Simulation summary

We ran DFT-r2SCAN on the Co_Cu-B_i pair in Cu (Fm-3m) (108-site supercell, 4.04 Å apart, sharing 1 host neighbour, B beside 6 Cu) and found that its shortest boron-copper distance is 1.94 Å.